Calculated properties

niobium subnitride (space group P-31m, No. 162), Nb-site Cd by r2SCAN → Bader charge of Cd 0.14 e, magnetic moment of Cd 0 μB, relaxation volume 3.6 Å³, shortest Cd-N distance 2.35 Å, shortest Cd-Nb distance 2.94 Å
Si2Cl6 adsorbed on Si-terminated IrSi(011) (axes b < a < c) precovered with 7.6 Si per nm², 1.57 nm² cell by rev-vdW-DF2 (remark: this method missed its lab check on clean surfaces) → adsorption energy (negative if bound) -0.58 eV, change in adsorption energy from the clean surface (positive if weaker) -0.02 eV
H-terminated Si(110) surface, one H atop each top Si atom, after I substitution of 4.8 H nm⁻², removal of one surface atom as SiI(g), 1.25 nm² cell by rev-vdW-DF2//r2SCAN+rVV10 (remark: not checked against measurements; an upper bound) → removal energy (at the easiest site found, with any ligands taken from the surface) 4.70 eV
a-Ti60N15O25, melt-quenched by r2SCAN on PBEsol geometries (remark: a learned potential made the glass) → density of states at the Fermi level 0.57 states/(eV atom)
amorphous InGaZnO4 slab bearing 6.9 OH per square nanometer of surface, band of the Si-O stretch of O bonded to Ga and Si (one mode per cell) at the reacting site before the step O-H* + O-SiH2(NEt2)* → (O)2SiH2* + HNEt2 (earlier: SiH2(NEt2)2 binds at O-H and loses NEt2 as HNEt2), 1.2 nm² cell by rev-vdW-DF2 (remark: one small patch, and a learned potential made the glass) → mean length of the stretching bonds 1.639 Å
molybdenum (space group Im-3m, No. 229), interstitial C paired with interstitial N, 108-site supercell, 3.11 Å apart, sharing 2 host neighbours, C beside 6 Mo, N beside 6 Mo by r2SCAN (remark: not checked against measurements; the interaction reaches far, so further shells and periodic images may matter) → binding energy (positive if they attract) 0.293 eV
(2×1)-reconstructed Ge(100) carrying one Br on every dimer atom, etch step (*Ge)2GeBr2 + F(g) → (*Ge)GeBr2F + *Ge• (F• breaking the Ge-Ge back bond; once the site has reacted with 1 Br2), 1.28 nm² cell by r2SCAN+rVV10 (remark: includes the strain of a crowded layer; its electronic state is in doubt; one ligand starts as a bridge to another atom; other bonds change too) → zero-point correction to the reaction energy (from the separated reactants to the product) 0.03 eV
MoC (space group P-6m2), dissolved Ta, rich limits set by the pure elements or spontaneous vacancies, ignoring other compounds by PBEsol on r2SCAN geometries (remark: the same calculation in r2SCAN missed its lab check) → equilibrium activation energy of diffusion by Mo vacancies, from its most stable site (Mo-rich) 9.27 eV, equilibrium activation energy of diffusion by Mo vacancies, from its most stable site (C-rich) 8.82 eV
dissociation of adsorbed CH3C(CH3)OH into adsorbed CH3C(CH2)OH and H on W(110) by harmonic transition-state theory on rev-vdW-DF2 (remark: this method missed its lab check on barriers) → log10 of the forward rate constant in s⁻¹ (200 °C) 9.7, log10 of the forward rate constant in s⁻¹ (300 °C) 10.3, log10 of the forward rate constant in s⁻¹ (400 °C) 10.7, log10 of the backward rate constant in s⁻¹ (300 °C, per site at unit coverages) 1.4
β-Si3N4(0001) functionalized with 6.0 NH2 and 6.0 NH per square nanometer, reaction N-SiH2(NHtBu)* + H → N-SiH(NHtBu)* + H2 (hydrogen abstraction by a radical; following N-H* + SiH2(NHtBu)2 → N-SiH2(NHtBu)* + tBuNH2; the grafted Si is bonded to one NH of the surface), 1.50 nm² cell by transition-state theory on HSE06-D3(BJ)//r2SCAN+rVV10 with a ωB97M-V cluster correction (remark: not checked against measurements) → log10 of the rate of crossing the barrier in s⁻¹ (from the gas at 1 Torr, per free site, 100 °C) 4.8, log10 of the rate of crossing the barrier in s⁻¹ (from the gas at 1 Torr, per free site, 200 °C) 5.0, log10 of the rate of crossing the barrier in s⁻¹ (from the gas at 1 Torr, per free site, 300 °C) 5.1, log10 of the rate of crossing the barrier in s⁻¹ (from the gas at 1 Torr, per free site, 400 °C) 5.2
N on O's site near the interface of amorphous Al2O3 on β-Ga2O3(-201), 3.3 Å into the β-Ga2O3 from interface 1 by HSE06 (remark: one site in one model; shallow levels aren't counted; includes a wider rearrangement of the stack; a more oxidized form may be more stable; a charge that is stable in HSE06 wasn't tried in r2SCAN) → stable charge with the Fermi level at the VBM of β-Ga2O3 5 e, stable charge with the Fermi level at the CBM of β-Ga2O3 -1 e
amorphous Ta2O5 with 4.7 OH per nm², etch step *Ta + *OH + HI(g) → *Ta-I + H2O(g) (HI turning OH into H2O), at a site with one Ta that starts bonded to O at 1.86, O at 1.90, O at 1.93, O at 1.97, O at 2.16 and O at 2.17 Å, 1.27 nm² cell by RPBE//r2SCAN+rVV10 (remark: not checked against measurements; a better way to the gas may need less; one patch of a glass that a learned potential made; the surface is metastable, as it has a lower form) → desorption energy of the gaseous product -0.14 eV
amorphous Ga-Zn oxide (Ga:Zn = 5:1), O atom (bonded to 3 Ga; 3.08 Å from the defect) at an O vacancy (charge +2; the missing O was bonded to 3 Ga; nearest metals Ga at 1.6 Å, Ga at 2.2 Å, Ga at 2.6 Å, Ga at 3.3 Å and Ga at 3.4 Å) by HSE06 on r2SCAN geometries (remark: such values missed their lab check; a learned potential made the glass; includes a lasting rearrangement of the glass) → quadrupole coupling C_Q of ¹⁷O 5.15 MHz
rearranged amorphous SiO2 with F, one impact of a neutral 25 eV F atom, incident along the normal, on a line that passes 0.56 Å from F 1.4 Å below the top and 0.92 Å from Si 2.3 Å below the top, slab at 0 K, depths below the host's highest atom, negative above it by r2SCAN molecular dynamics (remark: the slab is thin for this impact; one trajectory, not a mean; a learned potential made the glass) → depth of the projectile (at 0.6 fs) -1.40 Å, depth of the projectile (at 4.5 fs) -0.77 Å, depth of the projectile (at 8.5 fs) -0.15 Å, depth of the projectile (at 13.8 fs) 0.55 Å, depth of the projectile (at 21.3 fs) 0.95 Å, depth of the projectile (at 29.9 fs) 1.23 Å
4H-SiC (space group P63mc), F on C's site next to interstitial F, on the quasi-cubic site of C, net spin 0 μB at charge +2 and 1 μB at charge +1 by HISS (remark: such values missed their lab check) → vertical emission energy if radiative (electron capture at charge +2) 0.71 eV, vertical photoionization energy (electron release from charge +1) 1.06 eV, vertical emission energy if radiative (hole capture at charge +1) 2.63 eV, vertical photoionization energy (hole release from charge +2) 2.97 eV
gallium monoarsenide, interstitial As, net spin 0 μB at charge +1 and 1 μB at charge 0, in a metastable form at charge 0 by r2SCAN (remark: one vibration describes it poorly; such values missed their lab check) → Huang Rhys factor (charge +1, from the geometry of charge 0) 56, effective phonon energy (charge +1, along the +1/0 configuration coordinate) 12 meV, effective phonon energy (charge 0, along the +1/0 configuration coordinate) 13 meV, emission width at 0 K (hole capture at charge 0) 0.07 eV